{"formula": "cubic antiperovskite InMn₃N", "xc": "r2SCAN meta-GGA", "remark": "metallic, and in good metals electrons carry most of the heat", "bulk over shear modulus": 1.63, "longitudinal sound speed [km/s]": 5.12, "transverse sound speed [km/s]": 2.97, "mean sound speed [km/s]": 3.30, "Debye temperature [K]": 410, "minimum lattice thermal conductivity [W/(m K)]": 1.1}
{"formula": "tetragonal Zr₅Si₃", "sg": "I4/mcm", "xc": "r2SCAN meta-GGA", "remark": "metallic, and in good metals electrons carry most of the heat", "bulk over shear modulus": 1.63, "longitudinal sound speed [km/s]": 6.36, "transverse sound speed [km/s]": 3.70, "mean sound speed [km/s]": 4.10, "Debye temperature [K]": 457, "minimum lattice thermal conductivity [W/(m K)]": 1.1, "expt.": "Zr5Si3 (P63/mcm): Debye temperature = 434 K (calorimetric, low-temperature specific heat)"}
{"formula": "monoclinic C₁₃H₁₃NO₂", "sg": "P2₁", "xc": "r²SCAN+rVV10", "bulk over shear modulus": 2.60, "longitudinal sound speed [km/s]": 3.77, "transverse sound speed [km/s]": 1.90, "mean sound speed [km/s]": 2.13, "Debye temperature [K]": 304, "minimum lattice thermal conductivity [W/(m K)]": 0.97}
{"formula": "triclinic GaIn₂Au₅", "sg": "P1", "xc": "r2SCAN meta-GGA", "remark": "metallic, and in good metals electrons carry most of the heat", "bulk over shear modulus": 6.05, "longitudinal sound speed [km/s]": 2.76, "transverse sound speed [km/s]": 1.02, "mean sound speed [km/s]": 1.15, "Debye temperature [K]": 127, "minimum lattice thermal conductivity [W/(m K)]": 0.37}